At the RPBE//r²SCAN+rVV10 level, the etch step (*O)SiF3 + HF(g) + MeOH(g) → *OH + CH3OH(g) + SiF4(g) (HF breaking the last Si-O back bond, with MeOH as the proton's relay; once the site has reacted with 2 HF) on amorphous SiO2 with 4.1 OH per nm² (at the Si that starts bonded to F at 1.56, F at 1.57, F at 1.57 and O at 1.60 Å, whose 1.60 Å bond breaks, 1.45 nm² cell) (remark: not checked against measurements; one patch of a glass that a learned potential made; one site of one small amorphous model; the surface is metastable, as it has a lower form) shows an E(slab with both reactants co-adsorbed) − E(slab) − ΣE(isolated molecules) of -0.40 eV, an overall reaction energy (isolated reactants to isolated products) of -0.26 eV, an overall reaction energy at the best site identified (reactants and products both separated) of -0.49 eV and an E(adsorbed products) − E(separated reactants) of -0.02 eV.